DFT results

[r²SCAN] ordered Sc0.4In0.4Al0.2N (space group R3m): mean electron mass = 0.46 m_e
[optB88-vdW] KB2SbO6 (space group R-3): mean electron mass = 0.93 m_e
[BEEF-vdW] C7H3IN4 (space group P21), at 4.5 GPa (remark: doubtful): mean electron mass = 3.05 m_e
[LDA] CH3GeNO (space group Pnma), 4 GPa: mean electron mass = 1.23 m_e
[r2SCAN+D3(BJ)-ATM] C3H5N9 (space group P-1): mean electron mass = 2.40 m_e
[AK13] LuAuO2 (space group R-3m): mean electron mass = 0.65 m_e
[r2SCAN+D3(BJ)] K6GaBAs4 (space group C2): mean electron mass = 0.37 m_e
[HSE] Li3YAs2 (space group P-3m1), keeping the Li3AcAs2 lattice: mean electron mass = 0.39 m_e